Computed values

When interstitial H in amorphous In-Sn-O with an In/Sn atomic ratio of 5/1 (site average, O bonded to 1×In + 2×Sn) is calculated with r2SCAN meta-GGA (remark: a learned potential made the glass; not checked against measurements), the site energy relative to the O-site mean in charge state +1 is 0.17 eV.